DFT results

2H-tungsten diselenide, potassium incorporated on the tungsten sublattice (KW) | r2SCAN+rVV10 (remark: this charge state isn't settled) | K–Se nearest-neighbour bond length for charge -1: 2.76 Å | magnitude of the K displacement from its lattice site for defect charge -1: 0.10 Å